compound  case  method  remark  lowest-formation-energy charge state with the Fermi level at the valence band edge of 4H-SiC [e]  equilibrium defect charge with E_F aligned to the bottom of the conduction band of 4H-SiC [e]
oxygen in place of carbon close to where SiO₂ meets the polar surfaces of the 4H polytype of SiC  0.1 Å inside the a-SiO₂ layer, measured from interface 2 with the C-face (0001̄) of 4H-SiC, site bonded to 4 Si atoms  HSE06  one site in one model; shallow levels aren't counted  2  0.00